compound & space group & case & functional & remark & result \\
\hline
RbFe₂Te₃ & Cmcm & Rb 3d core level, reference: rubidium, in space group 229 & r2SCAN & - & VBM-referenced binding energy (BE) 110.46 eV; XPS chemical shift -1.54 eV; initial-state contribution to the binding energy shift -2.24 eV; final-state screening contribution to the chemical shift 0.70 eV \\
Rh₃InSnSe₂ & R3̄m & - & r2SCAN & - & NN Rh–Se separation 2.39 Å; NN Rh–Sn separation 2.84 Å; NN Rh–In separation 2.87 Å \\
cadmium germanium nitride & I4̄2d & at a temperature of 300 K & r2SCAN & - & phonon frequency at which cumulative κ_lat reaches 50% of the total 53 cm-1; phonon frequency at which cumulative κ_lat reaches 90% of the total 113 cm-1 \\
GaAlO₃ & R32 & at a temperature of 600 K & r2SCAN & - & cubic anharmonic force as a percentage of the harmonic force at classical thermal displacements 17; percentage contribution of four-phonon processes to the scattering of heat-carrying phonons 7; percentage of κ_lat carried by phonon coherences 13 \\
Ba₈Bi₄O₁₇ & P1 & - & r2SCAN & - & ion-clamped dielectric constant 4.78; ionic dielectric constant 20.3; refractive index n 2.19; birefringence magnitude 0.124; optical reflectivity at photon energies below Eg 0.138; αe 70.6 Å³ per formula unit \\
AgGaSeS & I2₁2₁2₁ & electrons & r2SCAN + spin-orbit coupling & - & thermoelectric power at 600 K and a carrier density of 1e+18 cm⁻³ -340 μV K⁻¹; thermoelectric power at 600 K and a carrier density of 1e+19 cm⁻³ -160 μV K⁻¹; thermoelectric power at 600 K and a carrier density of 1e+20 cm⁻³ -51 μV K⁻¹ \\
BaNpO₃ & Pm3̄m & - & HSE06 & - & ion-clamped dielectric constant 4.34; refractive index n 2.08; birefringence magnitude 0.000; optical reflectivity at photon energies below Eg 0.123; αe 11.0 Å³ per formula unit \\
marcasite FeTe2 & Pnnm & - & r2SCAN & - & αe 0.303; electron-polaron binding energy Eb 11 meV; polaron mass for electrons 1.6 m₀; hole Fröhlich parameter αh 0.170; polaron binding energy Ep (holes) 5.9 meV; polaron-renormalized hole effective mass 0.44 m₀ \\
LT-zirconium(IV) molybdate & - & - & r2SCAN & - & αe 3.02; electron-polaron binding energy Eb 212 meV; polaron mass for electrons 1.8 m₀; hole Fröhlich parameter αh 5.62; mean longitudinal optical phonon energy 68 meV \\
Sr₄RhNbO₈ & Cmmm & - & r2SCAN + spin-orbit coupling & - & Seebeck coefficient S of the undoped material at 900 K -826 μV K⁻¹ \\
ordered Sc₂Se₀.₅S₂.₅ & C2/m & - & r2SCAN + spin-orbit coupling & The undoped crystal's own electrons and holes change the coefficient by 10 μV/K or more up to 10¹⁹ per cm³ at 600 K and up to 10²⁰ at 900 K, and the second set's often at heavier doping and lower temperature too. Those values, of which some even have their sign reversed, hang on the gap, and on giving electrons and holes the same relaxation time. r2SCAN usually makes a gap too narrow. HSE06 gives these bands a gap of 0.95 eV & intrinsic S at T = 300 K (DOS scattering model) -354 μV K⁻¹; intrinsic S at T = 600 K (DOS scattering model) -347 μV K⁻¹; intrinsic S at T = 900 K (DOS scattering model) -283 μV K⁻¹ \\
Mg₇Si₈O₂₂(O₂) & C2/m & - & r2SCAN & - & maximum phonon frequency 1180 cm-1; highest Γ-point LO phonon wavenumber 1180 cm-1; ⟨ωph⟩ 502 cm-1; ΘD from the first moment of the phonon DOS 963 K; max. phononic bandgap width 82 cm-1; phonon zero-point energy EZP 93.3 meV per atom \\